Simulation summary

compound & space group & system & method & remark & result \\
\hline
Mo(NH$_{3}$)F* dissociation to Mo(NH$_{2}$)F* and H* on the Mo/N termination of β-Mo$_{2}$N(001) & - & - & rev-vdW-DF2 & this method puts whole depositions too far uphill & reaction energy relative to isolated adsorbed species, without coadsorbate interactions -1.14 eV \\
the gas-phase dissociation V(O)Me3 → VMe3 + O & - & - & CCSD(T)//ωB97X-D3(BJ) & not checked against measurements; some of this molecule's thresholds have a large triples correction & BDE at 0 K 7.14 eV \\
an adlayer of MoCp on Si-terminated tetragonal MoSi2(112) & - & 1.65 nm² cell & r2SCAN+rVV10//rev-vdW-DF2 & not checked against measurements & integral formation energy per adsorbate at 0.6 nm⁻², Mo(s)/CH$_{4}$(g)/H$_{2}$(g) references 3.87 eV; integral formation energy per adsorbate at 1.2 nm⁻², Mo(s)/CH$_{4}$(g)/H$_{2}$(g) references 3.80 eV; integral formation energy per adsorbate at 1.8 nm⁻², Mo(s)/CH$_{4}$(g)/H$_{2}$(g) references 3.87 eV; integral formation energy per adsorbate at 2.4 nm⁻², Mo(s)/CH$_{4}$(g)/H$_{2}$(g) references 3.92 eV; integral formation energy per adsorbate at 3.0 nm⁻², Mo(s)/CH$_{4}$(g)/H$_{2}$(g) references 4.15 eV; integral formation energy per adsorbate at 3.6 nm⁻², Mo(s)/CH$_{4}$(g)/H$_{2}$(g) references 4.42 eV \\
gaseous Zn(EtCp) & - & name: (ethylcyclopentadienyl)zinc & binary-encounter-Bethe (BEB) theory on Hartree-Fock orbitals with an ωB97M-V threshold & not checked against measurements & total ionization cross section at an incident electron energy of 8 eV 0.0676 Å²; total ionization cross section at an incident electron energy of 10 eV 1.06 Å²; total ionization cross section at an incident electron energy of 12 eV 2.17 Å²; total ionization cross section at an incident electron energy of 15 eV 3.87 Å²; total ionization cross section at an incident electron energy of 20 eV 7.61 Å²; total ionization cross section at an incident electron energy of 30 eV 13.2 Å² \\
additional F atom in a-Ta$_{4}$N$_{5}$ & - & mean of the per-cell values & r2SCAN & not checked against measurements; a most stable site has a host atom moved to another place, and a lower one may have been missed; a learned potential made the glass & zero-point correction to the solution energy at the most stable site (from F2 gas) 0.03 eV \\
InGaZnO$_{4}$ in a low-density amorphous state at 5.24 g/cm³ & - & In atom (neighbours O at 2.10, 2.12, 2.13, 2.13 and 2.20 Å; nearest metal Ga at 2.91 Å; 2.89 Å from the defect) at interstitial H (charge +1; as a hydroxyl; nearest metals In at 2.6 Å, In at 2.6 Å, In at 2.9 Å, Ga at 3.1 Å and In at 3.1 Å) & r2SCAN & not checked against measurements; a learned potential made the glass; without the cell's charged background, about 0.2 eV higher per unit of positive charge; with the core hole its sign may differ & In 1s XPS binding energy shift (initial-state approximation) referenced to the mean of all In sites in the defect-free film 0.34 eV; initial-state In 1s core-level binding energy shift relative to the same atom in the defect-free structure 0.20 eV \\
densified amorphous SiO$_{2}$ network & - & one NO molecule, closest guest–host pair N···O at 2.36 Å, in one cell's bottleneck, bounded by a ring of 8 Si plus 8 O and centred 1.68 Å from the nearest atom of the glass without the guest & transition-state theory on r2SCAN+rVV10 & not checked against measurements; the glass is a bond-switching model; the search can miss sites where the gas takes an electron or reacts; a lower path may be missing; uncertain by an order of magnitude or more; a real film may be far more permeable & log_10 of the 25 °C dilute-gas permeability through that cell, expressed in mol s⁻¹ m⁻¹ Pa⁻¹ -39.2; log_10 of the 200 °C dilute-gas permeability through that cell, expressed in mol s⁻¹ m⁻¹ Pa⁻¹ -30.6; log_10 of the 400 °C dilute-gas permeability through that cell, expressed in mol s⁻¹ m⁻¹ Pa⁻¹ -26.1; log_10 of the 900 °C dilute-gas permeability through that cell, expressed in mol s⁻¹ m⁻¹ Pa⁻¹ -21.5 \\
wurtzite GaN & - & (B$_\text{Ga}$ + V$_\text{Ga}$) complex, charge -1, spin 1, about C1 symmetry, nucleus: B with 4 N at 1.60 to 1.66 Å, part of the defect, 1.6 Å from the atom with the most spin & r2SCAN on HSE06 geometries & in a test radical the isotropic part was over 25% off the all-electron value & ¹¹B Fermi contact term A$_{iso}$ -13.0 MHz; A$_{dip}$(¹¹B) (A∥ = A$_{iso}$ + 2A_dip) 1.29 MHz \\
amorphous In-Ga-Zn oxide (In:Ga:Zn = 3:1:1) & - & O atom (bonded to 2 In and 1 Ga at 1.82 to 2.21 Å), defect-free, quenched sample 4 & HSE06 on r2SCAN geometries & such values missed their lab check; a learned potential made the glass; the sign means little, as η is near 1 & NQCC C_Q for ¹⁷O -2.95 MHz \\
diamond cubic Si & - & Fe$_\text{i}$ defect, charge 0, spin 1, about Td symmetry, nucleus: Si with 4 Si at 2.34 to 2.38 Å and 1 Fe at 2.40 Å, 2.4 Å from the atom with the most spin, mean of 4 alike & HSE06 & the isotropic part lacks core polarization & eigenvalue of A(²⁹Si) closest to zero 0.23 MHz; intermediate-magnitude principal value of the ²⁹Si hyperfine tensor 0.23 MHz; ²⁹Si principal hyperfine coupling constant of largest magnitude 6.57 MHz \\
Sc-substituted wurtzite GaN (12.5% cation-site substitution) & - & fully relaxed, single Ga$_{42}$Sc$_{6}$N$_{48}$ SQS & LDA & - & unit-cell edge length a 3.193 angstrom; c-axis lattice parameter 5.156 angstrom \\
ScSi & Cmcm & interstitial Sc & PBEsol + transition-state theory with r2SCAN vibrations & the same calculation in r2SCAN missed its lab check on diffusion in compounds & log10 of the defect diffusion coefficient along the a axis in cm²/s at 300 °C -8.9 \\
amorphous Si3N4 with 4.3 NH2 and 4.3 NH per nm² & - & reaction N-H* + Hf(MeCp)2Me(OMe) → N-Hf(MeCp)2Me* + MeOH (Hf(MeCp)2Me(OMe) = methoxo(methyl)bis(methylcyclopentadienyl)hafnium) at a full inhibitor layer of butanal (bound by butanal → C4H8O*; 0.9 per nm²), 1.16 nm² cell & optB88-vdW//r2SCAN+rVV10 & not checked against measurements; its edge-sharing tetrahedra may be unusually reactive; one patch of a glass that a learned potential made; the slab has a lower form & E$_{TS}$ relative to the separated reactants -0.11 eV; activation barrier from the adsorbed state 1.29 eV; inhibitor-induced shift in transition-state energy (inhibited minus uninhibited surface, each at its best site) 0.12 eV; ΔE$_{r}$ for forming the adsorbed products from the non-interacting reactants -0.67 eV; ΔE$_{rxn}$ (separated reactants → separated products) -0.13 eV \\
the gas-phase dissociative ionization e⁻ + Co(CO)(NO)(SMe2) → Co(NO)(SMe2) + CO⁺ + 2 e⁻ & - & - & ωB97M-V//ωB97X-D3(BJ) & not checked against measurements; spin-contaminated & 0 K thermochemical limit for the reaction 15.51 eV \\
F_O substitution in the TiN(001)/amorphous HfO$_{2}$/TiN(001) sandwich containing 5.2 extra O per nm² & - & 4-fold Hf-coordinated site in a-HfO$_{2}$, 9.5 Å from the electrode's outermost plane at interface 1, 8.6×10¹³ cm⁻² & HSE06 & one site in one model; includes a wider rearrangement of the stack; not checked against measurements & defect formation energy at the electrode Fermi level, referenced to F$_{2}$ and O$_{2}$ molecules -0.48 eV \\
amorphous In-Ga-Zn oxide (In:Ga:Zn = 5:1:3) & - & O atom (bonded to 1 In, 1 Ga and 1 Zn; 3.04 Å from the defect) at interstitial H (charge +1; as a hydroxyl; nearest metals In at 2.5 Å, In at 2.6 Å, In at 2.7 Å, In at 2.7 Å and In at 3.0 Å) & r2SCAN & such values missed their lab check; a learned potential made the glass; the sign means little, as η is near 1 & NQCC C_Q for ¹⁷O 3.43 MHz; quadrupole asymmetry parameter η 0.92 \\